compound, system, functional, remark, "log10 of the equilibrium fractional coverage by the intact molecule, ignoring reactions (250 °C)"
"amorphous SiO₂ with a methylated surface, used as a model of SiOCH, having 2.8 Si-CH₃ and 1.4 OH per square nanometer", "pyridine adsorbed, 1.45 nm² cell, gas at 10 Pa", transition-state theory on optB88-vdW//r2SCAN+rVV10, not checked against measurements; one patch of a glass that a learned potential made; the slab may have a lower form, -3.7